First-principles data

According to r2SCAN, the (103) surface plane of Ni2MgAs2 (No. 139) (spin-paired calculation) has a surface energy σ of 0.41 J/m2.

According to r2SCAN+U+rVV10, the (010) surface plane of Co5Na2O10 (No. 11) (remark: may be polar) has a surface energy σ of 1.05 J/m2.

At the r2SCAN+rVV10 level, the (110) surface plane of GaB3As4 (No. 121) shows a surface energy σ of 1.28 J/m2.

At the r2SCAN level, the (115) surface plane of InSc3Cu4Ba6O10Se4 (No. 38) (remark: may be polar) shows a surface energy σ of 0.76 J/m2.

According to r2SCAN+rVV10, the (10-2) surface plane of TiS3 (No. 11) has a surface energy σ of 0.36 J/m2.

According to r2SCAN, the (01-15) surface plane of Tc2Mo2Ti2Sc (No. 166) has a surface energy σ of 2.45 J/m2.

According to r2SCAN, the (011) surface of Tl2Ir2O7 (Imma) has a surface energy σ of 1.09 J/m2.

According to r2SCAN, the (310) surface of In3AsSe3 (Cm) has a surface energy σ of 0.45 J/m2.